First-principles data

formula	system	theory	remark	result
clean (110) facet of W	reaction HfCl4 → HfCl3* + Cl* at a full inhibitor layer of 1,2-ethanedithiol (bound by ethanedithiol → C2H4* + 2 S* + H2; 2.0 per nm²), less one molecule per cell,, 1.48 nm² of surface per supercell	r2SCAN+rVV10	not checked against measurements; from a constrained structure, not a true saddle; the inhibitors move aside, over an unknown barrier	transition-state energy (relative to the separated reactants) -2.07 eV; activation barrier (from the adsorbed state) 0.12 eV; shift of the transition-state energy by the inhibitor (inhibited less uninhibited surface, each at its best site) 0.95 eV
amorphous HfO₂ surface bearing 6.7 OH groups per nm²	reaction O-H* + HfCp(NMe2)3 → O-Hf(C5H5)(NMe2)2* + HNMe2 (HfCp(NMe2)3 = (cyclopentadienyl)tris(dimethylamido)hafnium), 1.19 nm² of surface per supercell	HSE06-D3(BJ)//r2SCAN+rVV10	r2SCAN+rVV10 missed its lab check on barriers; a lower path may exist; one patch of a glass that a learned potential made	transition-state energy (relative to the separated reactants) -1.75 eV
amorphous TiO₂ surface bearing 4.1 OH groups per nm²	reaction O-H* + Ru(tmm)(CO)3 → O-Ru(CO)3(tmm·H)* (Ru(tmm)(CO)3 = tricarbonyl(trimethylenemethane)ruthenium) at a full inhibitor layer of acetic acid (bound by AcOH + OH* → C2H3O2* + H2O; 4.1 per nm²), less one molecule per cell,, 1.46 nm² of surface per supercell	optB88-vdW//r2SCAN+rVV10	not checked against measurements; one patch of a glass that a learned potential made	transition-state energy (relative to the separated reactants) 0.08 eV; activation barrier (from the adsorbed state) 1.05 eV; shift of the transition-state energy by the inhibitor (inhibited less uninhibited surface, each at its best site) -0.02 eV; reaction energy (from the separated reactants to the adsorbed products) -1.20 eV
bare TiN(100)	reaction RuO4 → RuO3* + O* at a full inhibitor layer of butanethiol (bound by BuSH → C4H9S* + ½ H2; 5.6 per nm²), less one molecule per cell,, 1.78 nm² cell	rev-vdW-DF2//r2SCAN+rVV10	not checked against measurements; its electronic state is in doubt; the inhibitors move aside, over an unknown barrier; the reference layer relaxed to a lower form; the top may be a constrained point on the way into the layer	transition-state energy (relative to the separated reactants) -0.14 eV; shift of the transition-state energy by the inhibitor (inhibited less uninhibited surface, each at its best site) 5.47 eV
amorphous Al₂O₃ surface bearing 7.2 OH groups per nm²	reaction [C2H5O]* + MoCl5 → Cl* + [C2H5O]MoCl4 at a full inhibitor layer of ethanol (bound by EtOH + OH* → C2H5O* + H2O; 5.4 per nm²), 1.11 nm² of surface per supercell	r2SCAN+rVV10	not checked against measurements; from a constrained structure, not a true saddle; one patch of a glass that a learned potential made; the slab has a lower form	transition-state energy (relative to the separated reactants) -0.58 eV; activation barrier (from the adsorbed state) 0.44 eV
amorphous SiO₂ surface bearing 4.1 OH groups per nm²	reaction O-H* + MoO2Cl2 → O-MoO2Cl* + HCl at a full inhibitor layer of butyl(dimethylamino)dimethylsilane (bound by SiMe2(nBu)(NMe2) + H* → SiC6H15* + C2H7N; 2.1 per nm²), 1.45 nm² of surface per supercell	r2SCAN+rVV10	not checked against measurements; one patch of a glass that a learned potential made; the slab has a lower form	transition-state energy (relative to the separated reactants) 0.44 eV; activation barrier (from the adsorbed state) 0.97 eV; reaction energy (from the separated reactants to the adsorbed products) 0.11 eV; reaction energy (from the separated reactants to the separated products) 0.11 eV
a-Si₃N₄ surface bearing 4.3 NH₂ groups and 4.3 NH groups per nm²	reaction [C2H3O2]* + Ru(acac)3 → acac* + [C2H3O2]Ru(acac)2 (Ru(acac)3 = tris(acetylacetonato)ruthenium) at a full inhibitor layer of acetic acid (bound by AcOH + NH2* → C2H3O2* + NH3; 4.3 per nm²), 1.16 nm² of surface per supercell	r2SCAN+rVV10	not checked against measurements; from a constrained structure, not a true saddle; its edge-sharing tetrahedra may be unusually reactive; one patch of a glass that a learned potential made; the slab has a lower form	transition-state energy (relative to the separated reactants) 3.10 eV
clean (0001) facet of Ru	reaction HfCl4 → HfCl3* + Cl* at a full inhibitor layer of acetic acid (bound by AcOH → C2H3O2* + ½ H2; 7.6 per nm²), less one molecule per cell,, 1.57 nm² of surface per supercell	rev-vdW-DF2//r2SCAN+rVV10	not checked against measurements; the inhibitors move aside, over an unknown barrier	transition-state energy (relative to the separated reactants) -0.01 eV; activation barrier (from the adsorbed state) 0.81 eV; shift of the transition-state energy by the inhibitor (inhibited less uninhibited surface, each at its best site) 2.31 eV; reaction energy (from the separated reactants to the adsorbed products) -1.34 eV